Gd2TiMoO8 (I-4, no. 82) by r²SCAN -> Mo 4d electron count per atom (filled states) 3.3, band center ε_4d − E_VBM of occupied Mo states -4.95 eV, O 2p electron count per atom (filled states) 4.8, band center ε_2p − E_VBM of occupied O states -2.27 eV
TaPd8Au2 (C2/m) by r²SCAN -> real part of the dielectric constant at a wavelength of 633 nm -10, absorptive part ε_2 of the complex permittivity for 633 nm light 29
YScTe (P4/nmm, no. 129) by HSE -> calculated VBM–CBM gap 0.00 eV
Sc6BiSb2As3 (C2/m, no. 12) by r²SCAN -> elastic stiffness constant C46 -10.0 GPa
MgV2Co3Sb3 (Cc, no. 9) by r²SCAN -> splitting of the top two valence bands 0.00 eV
KNa5I6 (C2/m, no. 12) by r2SCAN+rVV10 -> Bader partial charge averaged over K sites 0.81 e, Bader partial charge averaged over Na sites 0.87 e, Bader partial charge averaged over I sites -0.86 e
ScMn2Pt9 (P4/mmm, no. 123) by r²SCAN -> formation energy -0.71 eV atom⁻¹
LaBiCu2O2S2 (P4mm, no. 99) by HSE -> calculated VBM–CBM gap 1.42 eV
CoZnAs (P4/nmm) by r²SCAN -> nearest-neighbour Co–As distance 2.41 angstrom, nearest-neighbour Zn–As distance 2.48 angstrom
calcium indium sulfide (CaIn2S4) (Cccm, no. 66) by r²SCAN -> bulk elastic modulus 40 GPa
CsCdNpSe3 (Cmcm, no. 63) by r2SCAN+rVV10 -> electron effective mass m_e* along the c direction 1.4 m₀, m_e*[100] 1.5 m₀, electron effective mass along the b axis 4.1 m₀
GaGeO3 (P-31m, no. 162) by HSE -> calculated VBM–CBM gap 3.93 eV
Cs2CrCl4 (Cmce) by r2SCAN+U+rVV10 -> magnetic polarization J 0.21 T
SrLa2Mn3O9 (P-3c1, no. 165) by r2SCAN+U -> Bader partial charge averaged over Sr sites 1.62 e, Bader partial charge averaged over La sites 2.16 e, Bader partial charge averaged over Mn sites 1.87 e, Bader partial charge averaged over O sites -1.28 e
LaGeSi (Imma, no. 74) by r²SCAN -> Bader partial charge averaged over La sites 1.45 e, Bader partial charge averaged over Ge sites -0.80 e, Bader partial charge averaged over Si sites -0.66 e
RbCaCeBr6 (P-31c, no. 163) by r2SCAN+U -> VB1–VB2 splitting in the spin channel of the VBM 0.00 eV, magnitude of the VBM offset between spin channels 1.51 eV
Y5Al2Bi (I4/mcm, no. 140) by r²SCAN -> wavelength of the reflectance dip 460 nm, reflectance at the dip 36 %
tungsten(VI) oxide (WO3) (P2_1/c, no. 14) by r²SCAN -> electron DOS effective mass 1.4 m₀, conduction-band effective DOS at 300 K 4e+19 cm^-3, energy of the next conduction band above the lowest one 0.47 eV, effective mass of holes 1.7 m₀, valence band DOS mass 4.3 m₀, valence band effective density of states N_v at 300 K 2.2e+20 cm^-3
HfVAt6 (P-31m, no. 162) by r2SCAN+rVV10 -> calculated VBM–CBM gap 1.38 eV
Nb3WRe (Cmcm) by r²SCAN -> real part of the dielectric constant at a wavelength of 633 nm -2.6, absorptive part ε_2 of the complex permittivity for 633 nm light 28
La2YMgFe (P4/mmm, no. 123) by r²SCAN -> bulk elastic modulus 41 GPa
KNpTaO6 (Imma, no. 74) by r2SCAN+U -> volume 17.1 Å³ per atom
Mn2ZnC (R3m, no. 160) by r²SCAN -> imaginary part of the interband dielectric function at 0.5 eV 45, imaginary part of the interband dielectric function at 0.75 eV 48, imaginary part of the interband dielectric function at 1 eV 39, imaginary part of the interband dielectric function at 1.25 eV 31, imaginary part of the interband dielectric function at 1.5 eV 22, imaginary part of the interband dielectric function at 2 eV 18
Sr3AgN (Pm-3m, no. 221) by r2SCAN+rVV10 -> formation energy -0.46 eV atom⁻¹